Simulation summary

Formula & Space group & Case & Functional & Remark & Result \\
\hline
zirconium niobium vanadium nitride (ZrNbVN3) & P-3m1 & - & DFT-r2SCAN & - & N(E) within ~0.4 eV of E_F 0.373 states/eV per atom \\
zirconium niobium rhenium sulfide (ZrNb2ReS8) & P3m1 & +1.6% biaxial strain in the (0001) plane, other dimensions held & v2-sregTM & - & N(E) within ~0.4 eV of E_F 0.604 states/eV per atom; spin polarisation near the Fermi level 0.13 %; maximum site-projected spin moment 0.246 μB \\
Nb-Mo compound NbMo2 & Fd-3m & - & DFT-PBEsol & - & N(E) within ~0.4 eV of E_F 1.071 states/eV per atom; Hill shear modulus 40.12 GPa; polycrystalline Young's modulus (Hill) 113.9 GPa; single-crystal elastic constant C11 274.1 GPa; single-crystal elastic constant C12 218.9 GPa; single-crystal elastic constant C44 51.50 GPa \\
Au2SnTe3 & Cmc21 & - & HSE06+D3(BJ) & - & N(E) within ~0.4 eV of E_F 0.075 states/eV per atom \\
Ga7N3Sb2As2 & P1 & - & DFT-PBEsol & - & N(E) within ~0.4 eV of E_F 0.115 states/eV per atom; ΔE_mix vs. R3 Ga7N3As4 and R3 Ga7N3Sb4 17.07 meV atom⁻¹ \\
Nb-V-Rh-Sn compound NbVRh4Sn2 & Cmmm & - & rSCAN & not the ground state & N(E) within ~0.4 eV of E_F 0.490 states/eV per atom; spin polarisation near the Fermi level 23.47 %; maximum site-projected spin moment 1.890 μB \\
Nb-Ru compound NbRu & Pmmn & - & HSEsol & - & N(E) within ~0.4 eV of E_F 0.937 states/eV per atom \\
Ir3Ru3Ti3CdMg2 & Imm2 & - & DFT-r2SCAN & - & N(E) within ~0.4 eV of E_F 0.676 states/eV per atom; maximum phonon frequency at Γ (simulation cell) 345.5 cm⁻¹; ΔE_mix vs. F-43m MgTiRuIr and F-43m CdTiRuIr -2.398 meV atom⁻¹ \\
Mn-Al compound MnAl4 & Im-3m & on the lattice of MnGa4 & DFT-PBEsol & - & N(E) within ~0.4 eV of E_F 0.561 states/eV per atom; maximum phonon frequency at Γ (simulation cell) 463.6 cm⁻¹; maximum site-projected spin moment 0.770 μB \\
Co-Ni-Al-In compound Co4Ni2AlIn5 & I4/mmm & - & DFT-r2SCAN & - & N(E) within ~0.4 eV of E_F 0.588 states/eV per atom \\
barium aluminum telluride (Ba2AlTe4) & P2_1/m & - & GAM & - & N(E) within ~0.4 eV of E_F 0.114 states/eV per atom \\
Na-Ni compound Na2Ni3 & C2/m & - & DFT-r2SCAN & - & N(E) within ~0.4 eV of E_F 0.616 states/eV per atom; spin polarisation near the Fermi level -56.97 %; maximum site-projected spin moment 0.814 μB \\
Zr6Zn2AlIn3 & I4mm & - & DFT-PBEsol & - & N(E) within ~0.4 eV of E_F 0.707 states/eV per atom; Hill shear modulus 52.31 GPa; polycrystalline Young's modulus (Hill) 135.0 GPa; single-crystal elastic constant C11 154.8 GPa; single-crystal elastic constant C12 80.12 GPa; single-crystal elastic constant C13 84.11 GPa \\
B2 AgMg & Pm-3m & - & LDA (VWN) & - & N(E) within ~0.4 eV of E_F 0.297 states/eV per atom \\
copper hafnium selenide (Cu2HfSe3) & P2_1/m & on the lattice of Cu2HfS3 & optB88-vdW & - & N(E) within ~0.4 eV of E_F 0.072 states/eV per atom \\
La2Ba2Te3S & Cm & - & DFT-PBEsol & - & N(E) within ~0.4 eV of E_F 0.486 states/eV per atom; Hill shear modulus 25.56 GPa; polycrystalline Young's modulus (Hill) 65.25 GPa; maximum phonon frequency at Γ (simulation cell) 197.9 cm⁻¹; ΔE_mix vs. R-3m BaLaTe2 and R-3m BaLaS2 26.83 meV atom⁻¹; isotropic Poisson ratio (VRH) 0.276 \\
Hf2ZrSnSe8 & C2/m & - & vdW-DF-C09 & - & N(E) within ~0.4 eV of E_F 0.215 states/eV per atom \\
Cu3Mg3S4Te2 & P3m1 & - & DFT-r2SCAN & - & N(E) within ~0.4 eV of E_F 0.576 states/eV per atom \\
AlB2-type ScB2 & P6/mmm & - & M11-L & - & N(E) within ~0.4 eV of E_F 0.291 states/eV per atom \\
manganese platinum carbide (Mn3PtC) & P-4m2 & - & DFT-r2SCAN & - & N(E) within ~0.4 eV of E_F 0.413 states/eV per atom; Hill shear modulus 90.72 GPa; polycrystalline Young's modulus (Hill) 225.1 GPa; single-crystal elastic constant C11 286.8 GPa; single-crystal elastic constant C12 59.58 GPa; single-crystal elastic constant C13 73.48 GPa \\
ordered As0.5P0.5Bi2 & Cm & - & DFT (LDA) & - & N(E) within ~0.4 eV of E_F 0.192 states/eV per atom \\
platinum palladium sulfide (PtPdS4) & P2_1/c & on the lattice of PtPdSe4 & DFT (LDA) & - & N(E) within ~0.4 eV of E_F 0.207 states/eV per atom \\
niobium tin sulfide (NbSn3S8) & P-3m1 & - & DFT-HSE06 & - & N(E) within ~0.4 eV of E_F 0.257 states/eV per atom \\
Sc-Ag-Al compound ScAgAl & Amm2 & - & DFT-r2SCAN & - & N(E) within ~0.4 eV of E_F 0.628 states/eV per atom; maximum phonon frequency at Γ (simulation cell) 306.0 cm⁻¹ \\